DFT results

mBEEF predicts that CuNiZr2 (P21/m) (remark: doubtful: it includes the strain energy of another functional's geometry) has a formation energy from the elements of -0.34 eV atom⁻¹.
PBEsol gives Sn7HfB4N4 (Cm) a formation energy from the elements of 0.16 eV atom⁻¹.
r2SCAN predicts that Y6AsBi3Sb2 (C2) has a formation energy from the elements of -1.33 eV atom⁻¹.
r2SCAN gives InLa2 (Pnma) a formation energy from the elements of -0.49 eV atom⁻¹.
optB86b-vdW gives Au3La (P63/mmc) (remark: doubtful: it includes the strain energy of another functional's geometry) a formation energy from the elements of -0.70 eV atom⁻¹.
PET-OMAD-S (machine-learned potential) predicts that InCuCl4 (I-4) (remark: doubtful: it relaxed to a cell whose proportions differ from the given one's by over 8%) has a formation energy from the elements of -0.86 eV atom⁻¹.
MACE-MPA-0 (machine-learned potential) predicts that NiHfY (P4/nmm) has a formation energy from the elements of -0.33 eV atom⁻¹.
PBEsol gives Ga2Pd2ScY (P-3m1) a formation energy from the elements of -0.90 eV atom⁻¹.
r2SCAN+D3(BJ) gives V2Mg3O8 (Cmce) a formation energy from the elements of -2.86 eV atom⁻¹.
RPA@r2SCAN predicts that Mn3ReAl2 (Amm2) has a formation energy from the elements of -0.24 eV atom⁻¹.
r2SCAN-L predicts that InPt2Np2 (P4/mbm) (remark: doubtful: it includes the strain energy of another functional's geometry) has a formation energy from the elements of -0.80 eV atom⁻¹.
PBEsol+D3(BJ) gives Zn2CaSrCl8 (I-4) a formation energy from the elements of -2.05 eV atom⁻¹.
r2SCAN predicts that AlPt2Ba2 (R-3m) (remark: doubtful: it includes the strain energy of another functional's geometry) has a formation energy from the elements of -0.81 eV atom⁻¹.
r2SCAN predicts that Y3LuNi16Cd4 (P-43m) has a formation energy from the elements of -0.33 eV atom⁻¹.
HSE06 predicts that GaInSrO4 (Imma) has a formation energy from the elements of -2.02 eV atom⁻¹.
r2SCAN gives Zr6C5O (C2/m) a formation energy from the elements of -1.43 eV atom⁻¹.
PBEsol predicts that Cu4Ac4O4SeS3 (I4mm) has a formation energy from the elements of -2.08 eV atom⁻¹.
r2SCAN+D3(BJ)-ATM+SOC predicts that Ti3Ta (Imm2) (remark: doubtful: it includes the strain energy of another functional's geometry) has a formation energy from the elements of 0.06 eV atom⁻¹.
HSE06 predicts that Ru5GeSi4 (P4/mmm) (remark: doubtful: it includes the strain energy of another functional's geometry) has a formation energy from the elements of -0.76 eV atom⁻¹.
r2SCAN+D3(BJ) predicts that Ga3Ba2Ge (P6/mmm) (remark: doubtful: it includes the strain energy of another functional's geometry) has a formation energy from the elements of -0.62 eV atom⁻¹.
r2SCAN+rVV10 gives NiPt3Ti4Ge4 (P-4m2) a formation energy from the elements of -0.90 eV atom⁻¹.
WC gives TiRhCu2 (I4/mmm) a formation energy from the elements of -0.39 eV atom⁻¹.
PBEsol gives TaTlF6 (R-3m) a formation energy from the elements of -3.02 eV atom⁻¹.
SCAN gives Zn4Mg2Se5Te (Cm) (remark: doubtful: it includes the strain energy of another functional's geometry) a formation energy from the elements of -0.92 eV atom⁻¹.
LDA gives AuLaO (R-3m) (remark: doubtful: it includes the strain energy of another functional's geometry) a formation energy from the elements of -2.28 eV atom⁻¹.
AM05 gives Sn4Pb4SeS5Te2 (Fmm2) (remark: doubtful: it includes the strain energy of another functional's geometry) a formation energy from the elements of -0.42 eV atom⁻¹.
r2SCAN+rVV10 predicts that MoSSe (Pmma) (remark: doubtful: it includes the strain energy of another functional's geometry) has a formation energy from the elements of -0.89 eV atom⁻¹.
optB88-vdW predicts that In3NiLa3Ge2 (P-62m) (remark: doubtful: it includes the strain energy of another functional's geometry) has a formation energy from the elements of -0.62 eV atom⁻¹.
PET-OMAD-S+D3(BJ) (machine-learned potential) gives Cd4S3Te (Cm) a formation energy from the elements of -0.54 eV atom⁻¹.
LDA predicts that Zr4N3O (Cmmm) (remark: doubtful: it includes the strain energy of another functional's geometry) has a formation energy from the elements of -2.36 eV atom⁻¹.
PBEsol gives Ba2SiS5 (Cm) a formation energy from the elements of -1.39 eV atom⁻¹.
HSE06 gives UB2C (Pmma) (remark: doubtful: it includes the strain energy of another functional's geometry) a formation energy from the elements of -0.45 eV atom⁻¹.